First-principles data

[GGA-PBEsol] KClF2 in R-3m: formation energy per atom = -1.73 eV atom⁻¹
[r²SCAN+SOC] AuCu2Sn3 in R-3c: density of states N(E) averaged over approximately EF ± 0.4 eV = 0.322 states/eV per atom
[r²SCAN] Be8SeO7 in P3m1: directional harmonic mean hole mass ⟨1/mh*⟩⁻¹ = 0.777 m_e, optical transition energy (median) = 11.77 eV, energy relative to the composition-weighted average of BeO and BeSe in their P63mc forms = 260.7 meV per atom
[r²SCAN] ScZrSnC in P-3m1, neutral tin vacancy, 32-atom cell: mean outward NN displacement Δr around the defect = 0.005 Å, maximum displacement of a host atom from its unrelaxed position = 0.058 Å
[r²SCAN] Ba3SnCl2 in Immm: unit cell dimension a = 4.939 Å, lattice constant b = 6.752 Å, unit cell dimension c = 13.88 Å, density ρ = 4.316 g/cc, mean nearest-neighbor separation = 3.371 Å, minimum distance between any two atoms = 3.366 Å
[r²SCAN] Nb3Si2 in P4/mbm, lithium on the silicon site, 12.5% Li: density of states N(E) averaged over approximately EF ± 0.4 eV = 0.449 states/eV per atom
[r²SCAN+rVV10] Si6Ge5Sn in P-4m2, neutral tin antisite on the germanium site (site 1 of 3), 24-atom cell, from the pure elements: energy of formation = 0.47 eV
[HSE] Ga3AlBAs5 in Imm2, tin on the aluminum site, 1 in 5 (remark: doubtful: the k-mesh, or the interpolation on it, may be too coarse): calculated largest spacing between adjacent energy levels near the Fermi level = 1.129 eV